## Nb3In (space group Cmcm)
PBEsol results
phonon-limited resistivity at 300 K: 48.4 μΩ cm

## CaHfCu2 (space group P4/mmm, #123)
r2SCAN results
phonon-limited resistivity at 300 K: 29.1 μΩ cm

## Hf2GaC (space group R-3m, #166)
r2SCAN results
phonon-limited resistivity at 300 K: 17.7 μΩ cm

## TaHfSi (space group Fmmm, #69), cell parameters taken from TaNbSi
PBEsol results
phonon-limited resistivity at 300 K: 21.9 μΩ cm

## CaY3 (space group P-6m2, #187)
PBEsol results
remark: doubtful
phonon-limited resistivity at 300 K: 150.4 μΩ cm

## BaCaCdAg (space group Amm2, #38)
PBEsol results
phonon-limited resistivity at 300 K: 32.5 μΩ cm

## TiVWSi6 (space group Fmm2)
r2SCAN results
phonon-limited resistivity at 300 K: 23.3 μΩ cm

## PtNiAl2 (space group I-4m2)
PBEsol results
phonon-limited resistivity at 300 K: 10.6 μΩ cm

## Zr6CuAg (space group Pm-3, #200)
PBEsol results
phonon-limited resistivity at 300 K: 72.2 μΩ cm

## Mo3TiC2Ge2 (space group P3m1, #156)
r2SCAN results
phonon-limited resistivity at 300 K: 42.3 μΩ cm

## AgInSn (space group P2/m, #10)
PBEsol results
phonon-limited resistivity at 300 K: 15.5 μΩ cm

## Y3Sb2Te (space group P-3m1, #164)
r2SCAN results
phonon-limited resistivity at 300 K: 22.3 μΩ cm